Simulation summary

compound & symmetry & case & method & result \\
\hline
Lu$_3$NiPd$_2$Pb$_3$ & P$\bar{6}$, hexagonal & - & DFT-PBEsol & enthalpy of formation -0.59 eV per atom \\
zirconium germanate(010) & P2$_1$/c, monoclinic & t$_{film}$ = 7.0 Å & r2SCAN+rVV10 & IP 7.76 eV \\